With r2SCAN+D3(BJ), we obtain for RbLiSnCl6 [P312] a formation enthalpy of -1.70 eV/atom.